1. Ca2Fe2TaN5 in P21/c: r2SCAN formation energy -0.9 eV per atom
2. V2MoS6 in P63/mmc: r2SCAN+rVV10 formation energy -1.0 eV per atom